[r2SCAN] Ca2Pt3Zn [R-3m]: ħω_p,a = 3.6 eV, plasma energy along the c axis = 4.6 eV
[r2SCAN] Al3Y5C4 [P4/mbm, tetragonal]: ħω_p,a = 1.9 eV, plasma energy along the c axis = 2.8 eV
[r2SCAN] YB4 [P4/mbm]: Drude plasma frequency = 3.4 eV, r.m.s. band velocity at the Fermi level = 0.67 ×10⁶ m/s, density of states at the Fermi level for both spins = 0.10 per eV per atom, electron-phonon coupling parameter λep = 0.23, electron-phonon coupling parameter for transport = 0.25, phonon energy at 50% of the integrated transport EPC strength λtr = 41 meV
[PBEsol + spin-orbit coupling] Bi2InTe4 [R-3m]: ħω_p,a = 3.5 eV, plasma energy along the c axis = 3.9 eV
[r2SCAN] SnLa3O [Pm-3m, cubic]: Drude plasma frequency = 4.7 eV, r.m.s. band velocity at the Fermi level = 0.50 ×10⁶ m/s, ω_log = 11 meV, root-mean-square phonon energy ħω_2 weighted by electron–phonon coupling = 16 meV, λ⟨ω²⟩ = 190 meV², λ-weighted median phonon energy = 11 meV
[r2SCAN] Au3Cu [Pm-3m, cubic]: Drude plasma frequency = 7.5 eV, r.m.s. band velocity at the Fermi level = 1.11 ×10⁶ m/s, ω_log = 8.5 meV, root-mean-square phonon energy ħω_2 weighted by electron–phonon coupling = 11 meV, λ⟨ω²⟩ = 27 meV², λ-weighted median phonon energy = 9.6 meV
[r2SCAN] Y2RuPd [P4/mmm]: Drude plasma frequency = 3.7 eV, r.m.s. band velocity at the Fermi level = 0.53 ×10⁶ m/s, ω_log = 15 meV, root-mean-square phonon energy ħω_2 weighted by electron–phonon coupling = 18 meV, λ⟨ω²⟩ = 46 meV², λ-weighted median phonon energy = 17 meV
[PBEsol + spin-orbit coupling] rock-salt cadmium(II) telluride [Fm-3m, cubic]: Drude plasma frequency = 4.2 eV, r.m.s. band velocity at the Fermi level = 0.54 ×10⁶ m/s, ω_log = 6.4 meV, root-mean-square phonon energy ħω_2 weighted by electron–phonon coupling = 7.7 meV, λ⟨ω²⟩ = 60 meV², λ-weighted median phonon energy = 5.8 meV